Calculated properties

Si4GeC3 (P-43m), neutral C interstitial, 32-atom cell | DFT-PBE | average DOS within approximately ±0.4 eV of the Fermi level 0.046 states/eV per atom
ordered Ge0.375Si0.625 (Cm) | DFT-PBEsol | mean atomic volume 21 Å³ per atom
YOCl, two-dimensional (2D) nanosheet | RPBE | electron affinity χ 1.9 eV
ZrSSe (Imma), substitutional Cl impurity at the Se site (Cl_Se), sublattice concentration 1/8 | DFT-PBE | ΔE_sub -0.9 eV
ordered Ba0.5Sr0.5 (Pm-3m), substitutional K impurity at the Ba site (K_Ba), sublattice concentration 1/16 | DFT-PBE | ΔE_sub 0.4 eV
TaWN2 (Pmm2), substitutional Hf impurity at the W site (Hf_W), +1% biaxial strain in the (010) plane ({11-20} of the parent hexagonal lattice), 12.5% Hf doping | DFT-PBE | unit-cell parameter a 2.912 angstrom | b-axis length 2.922 angstrom | c 5.091 angstrom | mean dopant–neighbour distance over the 6 closest atoms 2.262 angstrom | per-atom volume change ΔV/V_0 0.520 %
As2Se3 (C2/m), two-dimensional (2D) nanosheet, thickness of 2 layers | DFT-HSE06 | electron affinity χ 4.3 eV
PtCu5 (C2/m), (100) slab, thickness t = 15.7 Å | MACE-MPA-0 (machine-learned potential) | surface energy per unit area 1.4 J/m²